Calculated properties

- F$_3$K$_2$Rb in No. 71: r2SCAN (remark: doubtful: two programs disagree under PBEsol) lattice constant a 3.697 Å
- CNNb$_2$Ta$_2$ in No. 156, +1% (0001) biaxial strain: r2SCAN lattice constant a 3.148 Å, lattice constant c 9.722 Å, density 11.42 g/cm³, mean distance to the nearest neighbour 2.186 Å, shortest distance from Ta to its first shell of neighbours 2.167 Å, longest distance from Ta to its first shell of neighbours 2.192 Å
- RaSe$_3$Sr$_2$ in No. 164: r2SCAN lattice constant a 4.563 Å, lattice constant c 11.24 Å, density 5.228 g/cm³, mean distance to the nearest neighbour 3.203 Å, shortest distance from Se to its first shell of neighbours 3.171 Å, longest distance from Se to its first shell of neighbours 3.360 Å
- BrI$_3$Sn in No. 4: rVV10 lattice constant a 7.105 Å, lattice constant b 7.111 Å, lattice constant c 8.469 Å, density 4.498 g/cm³, mean distance to the nearest neighbour 2.656 Å, β of the conventional cell 91.50 °